Compound	Case	Functional	Remark	Result
reconstructed m-HfO2(001) (initially bare) with 0.9 per nm² of O→2 Br substitutions	recoil ejection of HfBr from the surface, one trajectory at a recoil energy of 20.49 eV, collective outward-normal kick to HfBr including bridging ligands, 5 Hf-O and 2 Br-Hf surface bonds, Hf 1.92 Å below the highest atom, 1.06 nm² cell, 0 K, departing species defined as the kicked atoms and any ligands hanging on them, excluding any that split off	r²SCAN molecular dynamics	-	height gained by the departing fragment at t = 115.91 fs 3.53 Å; height gained by the departing fragment at t = 140.32 fs 4.01 Å; height gained by the departing fragment at t = 167.04 fs 4.51 Å; height gained by the departing fragment at t = 197.45 fs 5.01 Å; height gained by the departing fragment at t = 236.13 fs 5.52 Å; height gained by the departing fragment at t = 278.13 fs 6.01 Å
amorphous In-Ga-Zn-O (In:Ga:Zn = 5:1:6)	Zn atom (bonded to 4 O; 3.20 Å from the defect) at interstitial H (charge +1; as a hydroxyl; nearest metals Zn at 2.4 Å, Ga at 2.6 Å, Zn at 2.6 Å, Zn at 2.7 Å and In at 2.8 Å)	HSE06 on r²SCAN geometries	such values missed their lab check; a learned potential made the glass	⁶⁷Zn NMR quadrupolar coupling parameter C_Q 12.9 MHz